Calculated properties

Q: What does PBE give for HgLa2MnO6 (#14)?
A: The calculated direct gap Eg^dir is 1.36 eV.

Task: estimate the r²SCAN result for KO2Tl (#122).
Answer: calculated direct gap Eg^dir 0.86 eV

Task: estimate the HSE06 result for F6K3Rh (#225).
Answer: calculated direct gap Eg^dir 4.75 eV

Task: estimate the HSE06 result for BaCs2O8W2 (#166).
Answer: calculated direct gap Eg^dir 6.51 eV

Task: estimate the r²SCAN+U result for AgF6NiRb (#216).
Answer: calculated direct gap Eg^dir 0.96 eV

Q: What does r²SCAN+rVV10 give for LiMnVO4 (Imma)?
A: The calculated direct gap Eg^dir is 1.40 eV.

Task: estimate the PBE result for AcCs3I6 (#167).
Answer: calculated direct gap Eg^dir 3.98 eV

Task: estimate the r²SCAN result for Ba3V2S8 (R-3m).
Answer: calculated direct gap Eg^dir 1.71 eV